{"formula": "the reaction AlH(EtCp)* → AlH* + (EtCp)* on Al-terminated Ni2Al3(10-11)", "xc": "harmonic transition-state theory on rev-vdW-DF2", "remark": "this method missed its lab check on barriers", "log10(kf/s⁻¹) at 200 °C": 9.5, "log10(kf/s⁻¹) at 300 °C": 10.0, "log10(kf/s⁻¹) at 400 °C": 10.4, "log10 of the backward rate constant in site⁻¹ s⁻¹ at 300 °C and unit coverages": 3.6}
{"formula": "reaction Ir(C2H4)2(acac)* → Ir(C2H4)(acac)* + C2H4* on Ir(211) precovered with 5.5 H per nm²", "case": "1.82 nm² cell, acac: acetylacetonate", "xc": "harmonic transition-state theory on rev-vdW-DF2", "remark": "this method missed its lab check on clean surfaces' barriers; DFT didn't follow the whole path; may be too fast, as any rise to the separated fragments isn't counted", "log10(kf/s⁻¹) at 200 °C": 11.5, "log10(kf/s⁻¹) at 300 °C": 11.7, "log10(kf/s⁻¹) at 400 °C": 11.9, "log10(sr) at 300 °C, with sr the reactive sticking coefficient without blocking by the layer": 0.0}
{"formula": "reaction AlI* + H* → Al* + HI* on Al/Cu-terminated θ-CuAl2(101)", "xc": "harmonic transition-state theory on RPBE//rev-vdW-DF2", "remark": "only an estimate, as no saddle converged", "log10 of the forward rate constant in s⁻¹ at 200 °C, per site at unit coverages": -6.3, "log10 of the forward rate constant in s⁻¹ at 300 °C, per site at unit coverages": -2.8, "log10 of the forward rate constant in s⁻¹ at 400 °C, per site at unit coverages": -0.4, "log10 of the backward rate constant in site⁻¹ s⁻¹ at 300 °C and unit coverages": 10.4}
{"formula": "reaction Ru(C2H5)Cp(CO)2* → Ru(C2H5)Cp(CO)* + CO* on Ru(0001) precovered with 7.5 CO per nm²", "case": "surface cell area 1.59 nm²", "xc": "harmonic transition-state theory on optB88-vdW//rev-vdW-DF2", "remark": "the same calculation in rev-vdW-DF2 missed its lab check on clean surfaces' barriers; may be too fast, as any rise to the separated fragments isn't counted", "log10(kf/s⁻¹) at 200 °C": 9.2, "log10(kf/s⁻¹) at 300 °C": 9.9, "log10(kf/s⁻¹) at 400 °C": 10.4, "log10(sr) at 300 °C, with sr the reactive sticking coefficient without blocking by the layer": 0.0}
{"formula": "the reaction HCl* + O* → OH* + Cl* on Al/Cu-terminated η2-CuAl(001) (axes b < c < a)", "xc": "harmonic transition-state theory on optB88-vdW//rev-vdW-DF2", "remark": "the same calculation in rev-vdW-DF2 missed its lab check on barriers", "log10 of the forward rate constant in s⁻¹ at 200 °C, per site at unit coverages": 11.8, "log10 of the forward rate constant in s⁻¹ at 300 °C, per site at unit coverages": 12.0, "log10 of the forward rate constant in s⁻¹ at 400 °C, per site at unit coverages": 12.2, "log10 of the backward rate constant in site⁻¹ s⁻¹ at 300 °C and unit coverages": -0.6}
{"formula": "the reaction Mo(EtCp)* + H* → Mo* + EtCpH* on Mo(110)", "case": "EtCpH: 1-ethylcyclopentadiene", "xc": "harmonic transition-state theory on RPBE//rev-vdW-DF2", "remark": "an adsorbate's ring lies on the surface, and has nearly left its metal; the saddle is only one stage's, and another may be higher; DFT didn't follow the whole path", "log10 of the forward rate constant in s⁻¹ at 200 °C, per site at unit coverages": -6.4, "log10 of the forward rate constant in s⁻¹ at 300 °C, per site at unit coverages": -3.0, "log10 of the forward rate constant in s⁻¹ at 400 °C, per site at unit coverages": -0.7}
{"formula": "conversion of adsorbed Al(CH₃)₂Cl and adsorbed RuCl₄ into adsorbed Al(CH₃)₂Cl₂ and adsorbed RuCl₃ on Al/Ru-terminated RuAl(110)", "xc": "harmonic transition-state theory on rev-vdW-DF2", "remark": "this method missed its lab check on barriers; close to its periodic image, so may depend on the cell's size; only an estimate, as no saddle converged; further bonds break past the saddle", "log10 of the forward rate constant in s⁻¹ at 200 °C, per site at unit coverages": -2.6, "log10 of the forward rate constant in s⁻¹ at 300 °C, per site at unit coverages": 0.1, "log10 of the forward rate constant in s⁻¹ at 400 °C, per site at unit coverages": 2.0}
{"formula": "reaction Ni(tmeda)Cl* → Ni(tmeda)* + Cl* on Al-terminated NiAl(100)", "case": "tmeda: tetramethylethylenediamine", "xc": "harmonic transition-state theory on RPBE//rev-vdW-DF2", "log10(kf/s⁻¹) at 200 °C": 10.9, "log10(kf/s⁻¹) at 300 °C": 11.2, "log10(kf/s⁻¹) at 400 °C": 11.4, "log10 of the backward rate constant in site⁻¹ s⁻¹ at 300 °C and unit coverages": 9.7}
{"formula": "reaction AlHI* → AlI* + H* on Al-terminated D023-ZrAl₃(110)", "xc": "harmonic transition-state theory on r2SCAN+rVV10//rev-vdW-DF2", "remark": "the same calculation in rev-vdW-DF2 missed its lab check on barriers", "log10(kf/s⁻¹) at 200 °C": 10.4, "log10(kf/s⁻¹) at 300 °C": 10.9, "log10(kf/s⁻¹) at 400 °C": 11.3, "log10 of the backward rate constant in site⁻¹ s⁻¹ at 300 °C and unit coverages": 10.9}
{"formula": "surface reaction Co(CH₂CHCH₂)(CO)₃(ads) → Co(CH₂CHCH)(CO)₃(ads) + H(ads) on Co/Si-terminated CoSi(100) initially covered with CH₂CHCH₂ at 2.6 per nm²", "case": "surface cell area 1.56 nm²", "xc": "harmonic transition-state theory on r2SCAN+rVV10//rev-vdW-DF2", "remark": "the same calculation in rev-vdW-DF2 missed its lab check on clean surfaces' barriers; the slab's lower magnetic state isn't used; may be too fast, as any rise to the separated fragments isn't counted", "log10(kf/s⁻¹) at 200 °C": 7.5, "log10(kf/s⁻¹) at 300 °C": 8.7, "log10(kf/s⁻¹) at 400 °C": 9.6}
{"formula": "Rh(CH₂CHCH₂)(CO)₂* → Rh(CH₂CHCH)(CO)₂* + H* on Rh(111) precovered with 7.9 CO/nm²", "case": "surface cell area 1.01 nm²", "xc": "harmonic transition-state theory on r2SCAN+rVV10//rev-vdW-DF2", "remark": "the same calculation in rev-vdW-DF2 missed its lab check on clean surfaces' barriers; the barrier may be too high, as the path starts above the reactants' lowest state; the layer rearranges into a higher form than its reference, and a lower one may exist; the slab's lower magnetic state isn't used; may be too fast, as any rise to the separated fragments isn't counted", "log10(kf/s⁻¹) at 200 °C": 2.7, "log10(kf/s⁻¹) at 300 °C": 4.6, "log10(kf/s⁻¹) at 400 °C": 5.9, "log10(sr) at 300 °C, with sr the reactive sticking coefficient without blocking by the layer": 0.0}
{"formula": "reaction NiCp(NO)* → Ni(cyclo[CCHCHCHCH])(NO)* + H* on Ni/Si-terminated NiSi(111) precovered with 4.3 I per nm²", "case": "surface cell area 1.16 nm²", "xc": "harmonic transition-state theory on rev-vdW-DF2", "remark": "this method missed its lab check on clean surfaces' barriers; the layer rearranges into a higher form than its reference, and a lower one may exist; the barrier may be too high, as the path starts above the reactants' lowest state; may be too fast, as any rise to the separated fragments isn't counted", "log10(kf/s⁻¹) at 200 °C": -8.7, "log10(kf/s⁻¹) at 300 °C": -4.9, "log10(kf/s⁻¹) at 400 °C": -2.3}
{"formula": "the reaction Ta(CH3O)5(NH2)* + H* → Ta(CH3O)4(NH2)* + CH3OH* on N-terminated ε-TaN(10-11)", "xc": "harmonic transition-state theory on optB88-vdW//rev-vdW-DF2", "remark": "the same calculation in rev-vdW-DF2 missed its lab check on barriers", "log10 of the forward rate constant in s⁻¹ at 200 °C, per site at unit coverages": -5.0, "log10 of the forward rate constant in s⁻¹ at 300 °C, per site at unit coverages": -1.5, "log10 of the forward rate constant in s⁻¹ at 400 °C, per site at unit coverages": 1.0}
{"formula": "SiH₄* ⟶ SiH₃* + H* on a 2.7 nm⁻² Cp-precovered, Si-terminated CoSi₂(111) surface", "case": "surface cell area 1.49 nm²", "xc": "harmonic transition-state theory on RPBE//rev-vdW-DF2", "remark": "the barrier may be too high, as the path starts above the reactants' lowest state; the layer rearranges into a higher form than its reference, and a lower one may exist; the search may have missed a lower arrangement of the layer; the saddle is mainly another motion than the bond's breaking; the reactant is unbound in this method, so this means little", "log10(kf/s⁻¹) at 200 °C": 4.8, "log10(kf/s⁻¹) at 300 °C": 6.0, "log10(kf/s⁻¹) at 400 °C": 6.7}
{"formula": "surface reaction HfBr₂_ads → HfBr_ads + Br_ads on HfN(100), Hf/N termination", "xc": "harmonic transition-state theory on RPBE//rev-vdW-DF2", "log10(kf/s⁻¹) at 200 °C": 1.1, "log10(kf/s⁻¹) at 300 °C": 3.1, "log10(kf/s⁻¹) at 400 °C": 4.5, "log10 of the backward rate constant in site⁻¹ s⁻¹ at 300 °C and unit coverages": 8.4}
{"formula": "the reaction Si2H6* + Cl* → SiH3SiH2* + HCl* on Si-terminated Mo3Si(110) precovered with 8.9 Cl per nm²", "case": "1.35 nm² cell", "xc": "harmonic transition-state theory on r2SCAN+rVV10//rev-vdW-DF2", "remark": "the same calculation in rev-vdW-DF2 missed its lab check on clean surfaces' barriers; an adsorbed state may be short-lived; the layer rearranges into a higher form than its reference, and a lower one may exist; the barrier may be too high, as the path starts above the reactants' lowest state; the surface itself rearranges", "log10 of the forward rate constant in s⁻¹ at 200 °C, per site at unit coverages": -8.0, "log10 of the forward rate constant in s⁻¹ at 300 °C, per site at unit coverages": -4.8, "log10 of the forward rate constant in s⁻¹ at 400 °C, per site at unit coverages": -2.5}